r2SCAN gives a neutral Mg-on-Al antisite defect (MgAl) in Mg2AlN2I in I-4m2 (30-atom cell) an average displacement of first-nearest-neighbor atoms away from the defect site of 0.181 Å and a maximum displacement of a host atom from its unrelaxed position of 0.184 Å. PBE predicts that a neutral Al-on-Si antisite defect (AlSi) in SrAl2Si2 in P-3m1 (30-atom cell) has an average displacement of first-nearest-neighbor atoms away from the defect site of 0.033 Å and a maximum displacement of a host atom from its unrelaxed position of 0.049 Å.